First-principles data

Q: What does GGA-PBEsol give for Au$_4$Ag$_2$In$_3$ in C2/m, no. 12?
A: The electronic density of states near the Fermi level (within about 0.2 eV) is 0.293 states/eV per atom, the arithmetic mean of the Voigt and Reuss shear moduli is 20.25 GPa, the isotropic Young's modulus in the Voigt–Reuss–Hill (VRH) scheme is 56.72 GPa, the ν$_{VRH}$ is 0.401, the v$_L$ (polycrystal) is 3.052 km/s and the S-wave velocity of the polycrystalline material is 1.242 km/s.

Q: What does r²SCAN-L give for Sr6AlInO2 in Fm-3m (-1.5% biaxial strain in the (001) plane)?
A: The electronic density of states near the Fermi level (within about 0.2 eV) is 0.858 states/eV per atom.

Task: estimate the WC result for HfSiGe$_2$ in Amm2, no. 38.
Answer: electronic density of states near the Fermi level (within about 0.2 eV) 0.468 states/eV per atom

Q: What does LAK give for titanium monoxide in P$\bar{6}$2m, no. 189?
A: The electronic density of states near the Fermi level (within about 0.2 eV) is 0.092 states/eV per atom.

Q: What does GGA-PBEsol give for Ti4PtGa in I422 (+0.8% biaxial strain in the (110) plane)?
A: The electronic density of states near the Fermi level (within about 0.2 eV) is 1.291 states/eV per atom, the total energy per atom referenced to zero strain is 0.620 meV/atom and the average in-plane stress (tensile positive) is 0.849 GPa.

Task: estimate the vdW-DF-C09 result for TaMnIrNi in Pmmm, no. 47.
Answer: electronic density of states near the Fermi level (within about 0.2 eV) 0.855 states/eV per atom, avg. Fermi velocity v$_F$ 3.255 10⁵ m/s, electron spin polarization in an energy window around E$_F$ 9.16 % and maximum site-projected spin moment 1.874 Bohr magnetons

Q: What does GGA-PBEsol give for Nb$_2$MoRu$_4$Ag in P4/mmm, no. 123?
A: The electronic density of states near the Fermi level (within about 0.2 eV) is 0.815 states/eV per atom.

Q: What does GGA-PBEsol give for Fe$_3$PtPd$_2$Ni$_2$ in Amm2, no. 38 (+1% biaxial strain in the (010) plane, other dimensions held)?
A: The electronic density of states near the Fermi level (within about 0.2 eV) is 0.833 states/eV per atom, the electron spin polarization in an energy window around E$_F$ is -62.17 % and the maximum site-projected spin moment is 3.003 Bohr magnetons.